Task: estimate the rev-vdW-DF2//r2SCAN+rVV10 result for the reaction Ge2H6(g) → GeH3* + GeH3* (dissociative adsorption) at two bonded surface atoms (bare Si and bare Si) on otherwise hydrogen-terminated Si(110) surface (surface cell area 1.25 nm²) (remark: not checked against measurements).
Answer: binding energy before reaction (negative if bound) -0.51 eV and reaction energy relative to the separated reactants, product at the best site found -2.33 eV

Task: estimate the r2SCAN + Boltzmann transport with electron-phonon scattering result for B2 SrCd (remark: this method missed its lab check).
Answer: resistivity due to electron-phonon scattering at 295 K 19.1 uOhm cm and carrier mean free path of the electrons at 295 K, as the ρλ product over the electron-phonon resistivity 7.26 nm

Q: What does B2GP-PLYP-D3(BJ)//ωB97X-D3(BJ) give for the gas-phase dissociative electron attachment e⁻ + Nb(OMe)2 → Nb(OMe) + OCH3⁻ (remark: not checked against measurements)?
A: The thermodynamic threshold (T = 0 K) is 3.87 eV.

Q: What does r2SCAN give for La-doped wurtzite Al0.67Sc0.33N with La on 2.08% of cation sites (stress-free, single Al31Sc16LaN48 special quasirandom structure, lowest-barrier path found without constraints for polarization reversal in 48 formula units) (remark: not checked against measurements)?
A: The ferroelectric switching barrier is 68.5 meV per formula unit.

Task: estimate the transition-state theory on HSE06-D3(BJ)//r2SCAN+rVV10 result for bis(ethylcyclopentadienyl)ruthenium adsorbed on a full inhibitor layer of pivalic acid (bound by tBuCOOH + OH* → C5H9O2* + H2O; 2.8 per nm²), less one molecule per cell, on amorphous SiO2 surface bearing 4.1 OH groups per nm² (A = 1.45 nm², P = 10 Pa) (remark: not checked against measurements; one patch of a glass that a learned potential made; the slab has a lower form; with estimated vibrations).
Answer: common logarithm of the fraction of sites occupied by the intact molecule at equilibrium at 250 °C, disregarding reactions -5.4

Task: estimate the transition-state theory on optB88-vdW//r2SCAN+rVV10 result for the reaction O-H* + Hf(NMe2)4 → O-Hf(NMe2)3* + HNMe2 (Hf(NMe2)4 = tetrakis(dimethylamido)hafnium) at a full inhibitor layer of iodoethane (bound by EtI → C2H5* + I*; 1.7 per nm²), less one molecule per cell, on amorphous HfO2 with 6.7 OH per nm² (1.19 nm² cell, gas at 10 Pa) (remark: not checked against measurements; one patch of a glass that a learned potential made; other bonds change too; with estimated vibrations).
Answer: Arrhenius activation energy referenced to the adsorbed state at 250 °C 0.43 eV, log10 of the first-order rate constant for reaction of the adsorbed species, in s⁻¹, at 250 °C 9.0, log10 of the reverse rate constant in s⁻¹ at 250 °C 5.5 and log10 γ (γ = reaction probability per collision) at 250 °C 0.0

Q: What does HSE06 on r2SCAN+rVV10 geometries give for polar orthorhombic (Pca21) ZrO2 with Fe on 6.25% of the cation sites and compensating vacancies on 1.56% of the O sites (zero stress, single Zr30Fe2O63 SQS cell, homogeneous polarization switching with polar and spacer layers interchanged)?
A: The calculated energy band gap (at the transition state) is 4.05 eV.

Q: What does ωB97M-V/SMD//B3LYP-D4 give for the first transition state in the aqueous cleavage of the B-O bond of B(OH)2-OSi(OH)3 (a cluster model of borosilicate glass) by HF with H3PO4 (3 further explicit waters, etchant at 1 mol/L, its parts already together, associative path; at this point: B-F forms)?
A: The B-O WBO (bond to leaving group) is 0.89, the IAO atomic charge at the B centre is 0.93 e, the leaving-oxygen IAO charge is -0.88 e and the Wiberg index of the developing B···F bond is 0.27.

Q: What does LAK on r2SCAN geometries give for an O atom (bonded to 2 Ga and 2 Zn; to 1 Ga and 3 Zn without the defect; 2.36 Å from the defect) at interstitial H (charge -1; as H on metal; nearest metals Ga at 1.7 Å, Zn at 1.7 Å, Zn at 2.8 Å, Ga at 3.1 Å and Zn at 3.2 Å) in amorphous InGaZnO4 (remark: such values missed their lab check; a learned potential made the glass; usually not the lowest form at this charge)?
A: The electric quadrupole coupling constant C_Q of the O-17 nucleus is -1.86 MHz.

Task: estimate the LAK result for hexagonal intermetallic MgAuGa [No. 189] (relaxed using the r2SCAN functional).
Answer: Fermi velocity averaged over the Fermi surface 10.2 ×10⁵ m/s

Q: What does r2SCAN+rVV10 give for layered hexagonal phase of AlN with a scandium cation fraction of 16.7%, constrained to stay flat (film constrained in plane to the (0001) net of the wurtzite phase, equibiaxial strain -1%, alloy modeled by one Al40Sc8N48 SQS)?
A: The Al effective coordination number is 3.3, the average bond distance of Al to its bonded neighbors is 1.811 Å, the Sc effective coordination number is 4.2, the average bond distance of Sc to its bonded neighbors is 2.008 Å, the N effective coordination number is 3.3 and the average bond distance of N to its bonded neighbors is 1.832 Å.

Q: What does RPBE//rev-vdW-DF2 give for the dissociation of adsorbed CF2 into adsorbed CF and F on Ru(0001)?
A: The Ea from the adsorbed reactant is 0.12 eV.